First-principles data

crystal & space group & system & theory & remark & result \\
\hline
HfPt3S3Se5 & Cm & neutral Se vacancy (site 2 of 5), 24-atom cell & r2SCAN+D3(BJ) & - & mean outward NN displacement Δr around the defect 0.090 Å; maximum atomic displacement in the host lattice 0.145 Å \\
Na3VF6 & P21/c & - & HSE & - & calculated HOMO-LUMO energy gap ΔE$_{HL}$ 3.714 eV; maximum spin magnetic moment on a single atom 1.865 μ_B \\
tetragonal Y$_{5}$InTe$_{4}$ & I4/m & (001) surface plane, 9.1 Å film & r2SCAN+SOC & doubtful: it includes the strain energy of another functional's geometry & surface energy per unit area 0.53 J m-2 \\
Au3ZnSn3 & R-3 & (11-20) surface, 7.9 Å film & OFR2 & doubtful & N(E) within ~0.2 eV of E$_{F}$ 0.387 states/eV per atom \\
Yb2Sb4O8BrCl & I4/mmm & - & GGA-PBEsol & - & N(E) within ~0.4 eV of E$_{F}$ 0.314 states/eV per atom; alloy formation enthalpy from the P4/mmm parent compounds YbSb$_{2}$O$_{4}$Br and YbSb$_{2}$O$_{4}$Cl -0.886 meV per atom \\
ζ-V$_{2}$O$_{5}$ & C2/m & neutral hydrogen interstitial, 42-atom cell, O-rich & GGA-PBEsol & doubtful & formation energy E$_{f}$ -0.92 eV \\
tetragonal Hf$_{2}$NbCN$_{2}$ & I4mm & - & r²SCAN & - & lattice parameter a 3.196 Å; unit cell dimension c 13.62 Å \\
trigonal YSiTe$_{3}$ & P$\bar{3}$1m & phosphorus replacing tellurium, 1 in 18 & LDA & - & calculated maximum bandgap in the neighbourhood of the Fermi energy 0.668 eV; calculated HOMO-LUMO energy gap ΔE$_{HL}$ 0.000 eV \\